Formula  Symmetry  System  Theory  Result
SrW2O6(010) surface  C2/m  13.2 Å thick film  HSE06  calculated band-gap energy 2.7 eV
Nb2TiC3  C2/m  oxygen replacing carbon (O(C)) (site 1 of 2), 1 out of 18  r²SCAN  lattice parameter a 5.430 angstrom; length of lattice vector b 9.414 angstrom; lattice constant c 5.436 angstrom; average nearest-neighbor distance at the 6-coordinate dopant site 2.326 angstrom; relative variation of the volume per atom 0.135 %
PtPdSi  Cm  neutral platinum vacancy (V(Pt)) (4-fold site), 27-atom supercell  PBEsol  N(E) within ~0.4 eV of EF 0.216 states/eV per atom
Ta5W2  R-3m  neutral tungsten vacancy (V(W)), W-rich environment, 28 atoms per supercell  PET-OMAD-S (machine-learned potential)  formation energy E_f 2.9 eV
Ge2SnTe4  P-1  antimony replacing germanium (Sb(Ge)), 1 out of 10  HSEsol  N(E) within ~0.4 eV of EF 0.324 states/eV per atom
La4MnOSe6  P63mc  -  PBEsol+DMFT  largest long-lived d-shell local moment in the paramagnetic state 4.771 μB; largest instantaneous d-electron local moment 4.796 μB
α-nickel molybdate  C2/m  gallium replacing nickel (Ga(Ni)) (site 1 of 2), 1 out of 4  PBEsol  substitution energy -1.9 eV
Sr2UCu2S5  C2/m  -  PBEsol  largest local spin magnetic moment μ_spin 1.948 μB